First-principles data

r2SCAN+rVV10 run on H-terminated Si(110) (one H per surface Si atom), etch step F2(g) → F (on a further H) + F (on the site's neighbour Si), with the surface's Si-H parted, which frees HF (the first reaction of F2 near the Si-Si chain bond of (*Si)(*SiH)2SiF), simulation box with 1.25 nm² in-plane area finished: zero-point term in the energy of reaction, referenced to the separated reactants = 0.11 eV
r2SCAN+rVV10 run on Si(001) 2×1 surface without co-adsorbates, reaction SiH2Cl* → SiHCl* + H* (decomposition of an adsorbed fragment; the group's H moves to a surface Si atom that is three or more bonds from its site, and its Si atom bonds to a surface Si atom that is two bonds from its site) at the two atoms of one dimer (Si-SiH2Cl and Ge-Cl), slab model with a 2.36 nm² lateral cell (remark: a bare dimer is flat rather than buckled in some state) finished: zero-point energy correction to the reaction energy = 0.01 eV
r2SCAN+rVV10 run on a-Si2N2O, reaction Si-N + NH3 → Si-NH2 + H-N of one molecule with one Si-N bond, attack on Si bonded to 4 N, cleaving one typical 1.75 Å bond to N that links 3 Si, at 90° and 151° to that bond (remark: a learned potential made the glass) finished: ZPE(products) − ZPE(free reactant molecule) − ZPE(empty glass) = 0.18 eV
r2SCAN+rVV10 run on hydroxylated HfO2 (monoclinic) (-111), 2.3 terminal + 2.3 bridging OH/nm^2, reaction O-H* + SiCl4 → O-SiCl3* + HCl (first ligand exchange), slab model with a 1.31 nm² lateral cell finished: zero-point energy correction to the reaction energy from the separated reactants to the separated products = -0.09 eV
r2SCAN+rVV10 run on a-GeSe2, reaction Se-Se + HF → Se-F + H-Se of one molecule with one Se-Se bond, at one 2.36 Å bond picked as typical, with the attacked Se bonded to 1 Se and 1 Ge, and the leaving Se to 1 Ge and 1 Se at an angle of 98° to the bond (remark: a learned potential made the glass; the attacked bond doesn't fully break) finished: ZPE(products) − ZPE(free reactant molecule) − ZPE(empty glass) = -0.01 eV
r2SCAN+rVV10 run on α-cristobalite SiO2(101) surface with 4.9 single silanols/nm², etch step (*O)2SnF2 + HF(g) + H2O(g) → (*O)SnF3···*OH + H2O(g) (HF adding across the Sn-O back bond, with H2O as the proton's relay; once the site has reacted with 1 HF; Sn in place of the reacting Si atom; the site also has a dative bond to *OH), simulation box with 1.63 nm² in-plane area finished: zero-point energy correction to the reaction energy from separated reactants to separated products = 0.10 eV
r2SCAN+rVV10 run on bare RuAl(110), etch step CCl4(g) → CCl3 (on 1 Ru) + Cl (on 1 Ru), where the CCl3 is held only through its Cl, with no bond from its C to the surface (CCl4 breaking its C-Cl bond), 1.00 nm² cell (remark: a far lower form of the product probably exists; its electronic state is in doubt; r2SCAN+rVV10's magnetism here may be an artefact; the product is barely a minimum) finished: zero-point correction to ΔE_r, infinitely separated reactants to product = -0.02 eV
r2SCAN+rVV10 run on Si-rich hydrogenated amorphous silicon nitride (a-SiN:H, 13 at.% H, Si52N56H16 supercell), reaction Si-N + HF → Si-F + H-N of one molecule with one Si-N bond, one bond picked for low E_TS, r = 1.75 Å, attacked Si coordination: 3 N + 1 Si, leaving N coordination: 3 Si at 113°/116° to the bond (remark: the glass is a bond-switching model; the attacked bond doesn't fully break) finished: ZPE(products) − ZPE(free reactant molecule) − ZPE(empty glass) = 0.13 eV
r2SCAN+rVV10 run on amorphous SiBCN network in which 8% of the atoms are hydrogen (simulation cell Si28B24N54C8H10), reaction Si-C + HBr → Si-Br + H-C of one molecule with one Si-C bond, at one 1.89 Å bond picked for a low transition state and as typical, with the attacked Si bonded to 2 N and 2 C, and the leaving C to 1 B and 3 Si at angles of 81°, 103° and 115° to the bond (remark: the glass is a bond-switching model; other bonds change too; this glass's gap and easiest reactions may be those of defects; the molecule splits at another bond first) finished: ZPE(products) − ZPE(free reactant molecule) − ZPE(empty glass) = 0.15 eV
r2SCAN+rVV10 run on Pt(111) with a terrace Br density of 0.9 per nm², etch step *PtBr + *Br → PtBr2(g) (the Pt is an adatom, and takes Br from the terrace), periodic surface cell, 1.07 nm² in area (remark: its electronic state is in doubt; the open-shell product is less sure) finished: zero-point energy correction to the reaction energy, products separated = -0.03 eV
r2SCAN+rVV10 run on Ru(0001) clean surface, reaction TiCl4 → TiCl3* + Cl* (dissociative adsorption), slab model with a 1.01 nm² lateral cell (remark: other bonds change too) finished: change in the product's energy relative to the separated reactants on including ZPE = 0.00 eV
r2SCAN+rVV10 run on Re(0001) with 1.0 Br per nm² on its terrace, etch step *ReBr2 + *Br → ReBr3(g) (the Re is an adatom, and takes Br from the terrace), 1.05 nm² cell (remark: the initial surface has a lower form; the open-shell product is less sure) finished: zero-point energy correction to the reaction energy, products separated = -0.03 eV
r2SCAN+rVV10 run on clean bixbyite In2O3(111), ligand transfer O* + CCl4 → O-CCl3* + Cl*, which hands Cl to a top In atom (originally bonded to 5 O), periodic surface cell, 1.78 nm² in area (remark: the ligand ends on another atom) finished: zero-point correction to ΔE_r, infinitely separated reactants to product = 0.04 eV
r2SCAN+rVV10 run on otherwise uncovered (10-10) surface of Al0.25Ga0.75N, reaction Mg(C5H5)2(g) + NH2* → NH(MgC5H5)* + C5H6(g) (exchange with a surface group; the two bonds swap partners) at a surface Ga atom, adjacent N-H group, surface supercell of 1.29 nm² (remark: one random arrangement of the alloy) finished: zero-point energy correction to the reaction energy from the separated reactants to the separated products = -0.03 eV
r2SCAN+rVV10 run on bare Ge(100), with buckled dimers (p(2×2)), etch step (*Ge)2(*GeCl)GeCl → the surface without it + GeCl2(g) (GeCl2 leaving, with its neighbour's Cl; once the site has reacted with 1 Cl2), 1.28 nm² cell (remark: for the first to leave a perfect terrace; other bonds change too) finished: zero-point energy correction to the reaction energy, products separated = -0.08 eV
r2SCAN+rVV10 run on clean (10-10) face of AlN, reaction H2O(g) → OH* + H* (dissociative adsorption; OH goes to the Al atom and H to the N atom) at two bonded surface atoms (bare Al and bare N), slab model with a 1.23 nm² lateral cell finished: change in the product's energy relative to the separated reactants on including ZPE = 0.10 eV